Computed values

Q: What does a mean-field microkinetic model on r²SCAN+rVV10//rev-vdW-DF2 (worse than guessing on published processes) give for thermal ALD of TiAl on Al-terminated γ-TiAl(110) from TiCpCl3, then AlCl3, then H2 (doses: 10 Pa for 2 s then 100 Pa for 10 s then 100 Pa for 10 s, with 5 s purges) (remark: this model missed its lab check; the model has no sink for the precursor's carbon, so any that stays limits growth; saturation is unsure, as dense layers rebuild the surface; the slab's lower magnetic state isn't used; no growth of TiAl; that may be false, as this functional puts deposition too far uphill; the amount may depend on the film's assumed reach; not yet steady)?
A: The net Al GPC at 200 °C is 0.00 atoms/nm² and the net Ti GPC at 200 °C is 0.00 atoms/nm².

Q: What does a mean-field microkinetic model on rev-vdW-DF2 (worse than guessing on published processes) give for thermal ALD of CuAl2 on Al-terminated θ-CuAl2(001) from Cu(hfac)(vtms), then AlH(CH3)2 (doses: 10 Pa for 2 s then 100 Pa for 10 s, with 5 s purges, hfac: hexafluoroacetylacetonate, vtms: vinyltrimethylsilane, SiC5H12) (remark: this model missed its lab check; the model has no sink for the precursor's carbon, so any that stays limits growth; some by-products' volatility is assumed; saturation is unsure, as dense layers rebuild the surface; the cycles deposit an excess of the co-reactant's metal, off the film's composition, with solid Al2O3 favoured; the co-reactant alone keeps depositing its own metal)?
A: The net Al GPC at 300 °C is 1.6e+06 atoms/nm², the net Cu GPC at 300 °C is 0.76 atoms/nm², the net Al GPC at 400 °C is 3.4e+06 atoms/nm² and the net Cu GPC at 400 °C is 0.29 atoms/nm².

Q: What does a mean-field microkinetic model on optB88-vdW//rev-vdW-DF2 (worse than guessing on published processes) give for thermal-mode ALD of Al3Ta, step 1 TaF5, step 2 Al(CH3)3, on the Al-terminated Al3Ta(110) growth surface (doses: 10 Pa for 2 s then 100 Pa for 10 s, with 5 s purges) (remark: this model missed its lab check; saturation is unsure, as dense layers rebuild the surface; self-limited growth, off the film's composition, with solid TaC favoured)?
A: The net Al GPC at 100 °C is 0.00 atoms/nm² and the net Ta GPC at 100 °C is 0.41 atoms/nm².

Task: estimate the a mean-field microkinetic model on optB88-vdW//rev-vdW-DF2 (worse than guessing on published processes) result for thermal ALD of CoAl on Al/Co-terminated CoAl(110) from Co(CH2CHCH2)(CO)3, then Al(CH3)2Cl, then H2 (doses: 10 Pa for 2 s then 100 Pa for 10 s then 100 Pa for 10 s, with 5 s purges) (remark: this model missed its lab check; growth from the precursor alone may be false; the model has no sink for the precursor's carbon, so any that stays limits growth; unlimited, CVD-like growth from an endless supply of gas, with solid C favoured).
Answer: net Al GPC at 200 °C 2.2 atoms/nm², net Co GPC at 200 °C 2.2 atoms/nm², net Al GPC at 300 °C 3.6 atoms/nm², net Co GPC at 300 °C 3.5 atoms/nm², net Al GPC at 400 °C 4.8 atoms/nm² and net Co GPC at 400 °C 4.8 atoms/nm²

Task: estimate the a mean-field microkinetic model on rev-vdW-DF2 (worse than guessing on published processes) result for thermal ALD of IrAl on Al/Ir-terminated IrAl(110) using Ir(acac)3 followed by AlH(CH3)2 (doses: 10 Pa for 2 s then 100 Pa for 10 s, with 5 s purges, acac: acetylacetonate) (remark: this model missed its lab check; the model has no sink for the precursor's carbon, so any that stays limits growth; no growth of IrAl, with solid C favoured; that may be false, as this functional puts deposition too far uphill).
Answer: net Al GPC at 100 °C 0.00 atoms/nm², net Ir GPC at 100 °C 0.00 atoms/nm², net Al GPC at 200 °C 0.00 atoms/nm² and net Ir GPC at 200 °C 0.00 atoms/nm²

Q: What does a mean-field microkinetic model on rev-vdW-DF2 (worse than guessing on published processes) give for thermal ALD of Al3Ti on Al-terminated Al3Ti(110) from Ti(N(CH3)2)2Cl2, then Al(CH3)2Cl, then H2 (doses: 10 Pa for 2 s then 100 Pa for 10 s then 100 Pa for 10 s, with 5 s purges) (remark: this model missed its lab check; growth from the precursor alone may be false; the model has no sink for the precursor's carbon, so any that stays limits growth; saturation is unsure, as dense layers rebuild the surface; no growth of Al3Ti, with solid TiC favoured; that may be false, as this functional puts deposition too far uphill; not yet steady)?
A: The net Al GPC at 300 °C is 0.00 atoms/nm² and the net Ti GPC at 300 °C is 0.00 atoms/nm².

Task: estimate the a mean-field microkinetic model on rev-vdW-DF2 (worse than guessing on published processes) result for thermal ALD of RuAl on Al-terminated RuAl(100) from [RuCl2(CO)3]2, then Al(N(CH3)2)3, then H2 (doses: 10 Pa for 2 s then 100 Pa for 10 s then 100 Pa for 10 s, with 5 s purges) (remark: this model missed its lab check; growth from the precursor alone may be false; the model has no sink for the precursor's carbon, so any that stays limits growth; no growth of RuAl, with solid C favoured; that may be false, as this functional puts deposition too far uphill).
Answer: net Al GPC at 100 °C 0.00 atoms/nm², net Ru GPC at 100 °C 0.00 atoms/nm², net Al GPC at 200 °C 0.00 atoms/nm² and net Ru GPC at 200 °C 0.00 atoms/nm²

Task: estimate the a mean-field microkinetic model on RPBE//rev-vdW-DF2 (worse than guessing on published processes) result for RhAl thermal ALD on Al/Rh-terminated RhAl(110) using sequential pulses of [RhCl(CO)2]2, Al(CH3)2Cl and H2 (doses: 10 Pa for 2 s then 100 Pa for 10 s then 100 Pa for 10 s, with 5 s purges) (remark: this model missed its lab check; growth from the precursor alone may be false; the model has no sink for the precursor's carbon, so any that stays limits growth; unlimited, CVD-like growth from an endless supply of gas).
Answer: net Al GPC at 300 °C 25 atoms/nm² and net Rh GPC at 300 °C 25 atoms/nm²